Simulation summary

## monoclinic HfO2 (P21/c), interstitial O, charge -2, C1 symmetry, atom: the defect's O, with 3 Hf and 4 O as neighbours
r²SCAN results
single-atom (Einstein) wavenumber (stiffest axis, with all other atoms held): 615 cm-1
single-atom (Einstein) wavenumber (middle axis, with all other atoms held): 547 cm-1
single-atom (Einstein) wavenumber (softest axis, with all other atoms held): 347 cm-1

## α-quartz SiO2 (P3221, #154), pair made of an As atom occupying a Si lattice site and an O interstitial, charge 0, C1 symmetry, atom: the defect's O, with 1 As and 3 O as neighbours
PBEsol at r2SCAN's lattice results
single-atom (Einstein) wavenumber (stiffest axis, with all other atoms held): 707 cm-1

## 4H-SiC, pair made of antisite Si on the C sublattice and an O interstitial defect, 4H polytype, charge 0, C1 symmetry, atom: the defect's O, with 3 Si as neighbours
r²SCAN results
remark: the structure changed as it relaxed
single-atom (Einstein) wavenumber (stiffest axis, with all other atoms held): 1076 cm-1
single-atom (Einstein) wavenumber (middle axis, with all other atoms held): 535 cm-1
single-atom (Einstein) wavenumber (softest axis, with all other atoms held): 177 cm-1

## diamond cubic Si (Fd-3m), Ge on Si's site next to interstitial Si, charge 0, Cs symmetry, atom: the defect's Si, with 4 Si and 1 Ge as neighbours
r²SCAN results
single-atom (Einstein) wavenumber (stiffest axis, with all other atoms held): 373 cm-1
single-atom (Einstein) wavenumber (middle axis, with all other atoms held): 274 cm-1
single-atom (Einstein) wavenumber (softest axis, with all other atoms held): 213 cm-1
single-atom (Einstein) wavenumber (stiffest axis, with all other atoms held, 64-site cell, one k-point): 380 cm-1

## beta-Si3N4, pair made of a C atom occupying a Si lattice site and a P atom occupying a Si lattice site, charge 0, C1 symmetry, atom: the defect's C, with 3 N as neighbours
r²SCAN results
single-atom (Einstein) wavenumber (stiffest axis, with all other atoms held): 912 cm-1
single-atom (Einstein) wavenumber (middle axis, with all other atoms held): 882 cm-1
single-atom (Einstein) wavenumber (softest axis, with all other atoms held): 393 cm-1